## magnesium plumbide [#225]
r2SCAN results
shear elastic modulus: 32.9 GPa
elastic modulus (E): 78.3 GPa
Poisson's ratio: 0.19
ρ: 5.33 g cm⁻³
bulk modulus of elasticity: 42.1 GPa
universal elastic anisotropy index: 0.08
experiment: shear modulus = 28.4 GPa (Voigt average from measured stiffnesses), Young's modulus = 68.2 GPa, Poisson's ratio = 0.21, density = 5.1 g/cm³ (antifluorite), bulk modulus = 38.6 GPa

## La2GaSi2 [Immm]
r2SCAN results
shear elastic modulus: 39.0 GPa
elastic modulus (E): 97.9 GPa
Poisson's ratio: 0.25
ρ: 5.65 g cm⁻³
bulk modulus of elasticity: 62.6 GPa
universal elastic anisotropy index: 0.70

## C4H8BNaO4 [C2/c]
r²SCAN+rVV10 results
shear elastic modulus: 7.2 GPa
elastic modulus (E): 18.6 GPa
Poisson's ratio: 0.28
ρ: 1.65 g cm⁻³
bulk modulus of elasticity: 11.4 GPa
universal elastic anisotropy index: 4.8

## Sr2Rh7P6 [P-421m]
r2SCAN results
shear elastic modulus: 61.8 GPa
elastic modulus (E): 162 GPa
Poisson's ratio: 0.31
ρ: 7.08 g cm⁻³
bulk modulus of elasticity: 141 GPa
universal elastic anisotropy index: 0.10

## CuSi2Ti [#129]
r2SCAN results
shear elastic modulus: 99.0 GPa
elastic modulus (E): 241 GPa
Poisson's ratio: 0.21
ρ: 5.12 g cm⁻³
bulk modulus of elasticity: 139 GPa
universal elastic anisotropy index: 0.37

## CdI2-type hafnium diselenide
r²SCAN+rVV10 results
shear elastic modulus: 25.0 GPa
elastic modulus (E): 60.6 GPa
Poisson's ratio: 0.21
ρ: 7.38 g cm⁻³
bulk modulus of elasticity: 28.7 GPa
universal elastic anisotropy index: 3.8
experiment: density = 7.46 g/cm³

## AgIrTe4 [#10]
r²SCAN+rVV10 results
shear elastic modulus: 29.7 GPa
elastic modulus (E): 73.2 GPa
Poisson's ratio: 0.23
ρ: 8.49 g cm⁻³
bulk modulus of elasticity: 42.3 GPa
universal elastic anisotropy index: 0.78

## Nd2Cu2O5 [Pbam]
r2SCAN results
shear elastic modulus: 62.0 GPa
elastic modulus (E): 163 GPa
Poisson's ratio: 0.31
ρ: 7.65 g cm⁻³
bulk modulus of elasticity: 142 GPa
universal elastic anisotropy index: 1.3